Formula & System & Theory & Result \\
\hline
(101)-oriented SiO$_2$ in the alpha-cristobalite phase with 4.9 surface Cl atoms per nm² & etch step (*O)3SiCl + HF(g) → (*O)3SiF + HCl(g) (HF replacing Cl), 1.63 nm² slab model & r2SCAN+rVV10 & newly formed Si–F bond distance in the product state 1.57 Å \\
Cl-terminated Si(100)-(2×1), one Cl per dimer atom & etch step (*Si)2(*SiCl)Si• + SF4(g) → (*Si)2(*SiCl)SiF + SF3(g) (the dangling bond taking F from SF4), A = 1.18 nm² per surface cell & r2SCAN+rVV10 & d(Si–F) of the new bond in the product 1.60 Å \\